formula & space group & case & method & remark & result & experimental value \\
\hline
ordered W0.5Mo0.5 & Cmmm & - & r²SCAN & - & incompressibility 303 GPa & - \\
1T-tin(IV) selenide & P-3m1 & +0.5% axial strain in the [11-20] direction & PBE+D3 & without LO-TO splitting & maximum zone-center phonon frequency (no LO-TO splitting) 237 cm-1 & - \\
Al4P2AsSb & P-42m & - & GGA-PBEsol & - & average electron effective mass 0.20 m0 & - \\
alpha-germanium monosulfide & - & - & PET-OMat-S (machine-learned potential) & doubtful: it includes the strain energy of another functional's geometry & formation energy per atom -0.26 eV atom⁻¹ & formation enthalpy = -69 kJ/mol (298 K) \\